TASK on r2SCAN+rVV10 geometries gives 2H-MoSe2 (P63/mmc) doped on the Se site to As/(As + Se) = 6.25% (2.0×10²¹ cm⁻³) (layered bulk, periodic dopants (q = 0), undoped r2SCAN+rVV10 cell, w/o SOC) (remark: not checked against measurements) an energy of the conduction valley at 0.25 of the way from K to H relative to the band edge (undoped host) of 0.032 eV, a change on doping in the energy of the conduction valley at 0.25 of the way from K to H relative to the band edge of 0.016 eV, a depth of the valence valley at K below the valence band edge (undoped host) of 0.330 eV and a change on doping in the depth of the valence valley at K below the valence band edge of 0.188 eV.